Calculated properties

[r2SCAN+rVV10//rev-vdW-DF2] SiHCl on Ni(111) (remark: the same calculation in rev-vdW-DF2 missed its lab check; some starts fell apart, so it may be short-lived): ΔE_form with SiH₄, HCl and H₂ gases as the energy reference = -2.19 eV
[RPA@PBEsol on r2SCAN+rVV10 geometries] bilayer of WSSe (S-W-Se from the bottom) on MoSe2 midway between AbA BaB and AbA CbC stacking, anion positions in capital letters, lowest plane first, strained to remove the lattice mismatch (remark: not checked against measurements; sensitive to the layer spacing, which this method didn't relax): energy difference ΔE with respect to the AbA BaB stacking order = 21.67 meV per unit cell
[rev-vdW-DF2] reaction H2* + Cl* → HCl* + H* on Si-terminated ZrSi2(021) (axes c < a < b) (remark: not checked against measurements): surface reaction energy ΔE, each adsorbate in its own cell = 1.03 eV
[ωB97M-V/SMD//B3LYP-D4] Si-Ge bond-breaking step in wet etching of SiGe (modeled by the SiH₂(GeH₃)-GeH₃ cluster) by liquid water, 3 additional explicit water molecules, pure water, associative mechanism (remark: this method missed its lab check): reactant complex (RC) electronic energy relative to infinitely separated reactants = -24.3 kJ mol⁻¹, relative electronic energy of TS1 (Si–O formation and 2 H transfers, separated reactants taken as zero) = 72.1 kJ mol⁻¹, electronic energy ΔE of the first intermediate (an adduct) with the separated reactants as zero = 70.9 kJ mol⁻¹, electronic energy ΔE of the second TS (rupture of the Si–Ge bond) measured from the separated reactants = 72.8 kJ mol⁻¹, electronic energy of IM2 (bond cleaved, new group attached to the centre) with respect to the isolated reactants = 59.2 kJ mol⁻¹, ΔE_elec of the third TS (2 H transfers) relative to the isolated reactants = 77.6 kJ mol⁻¹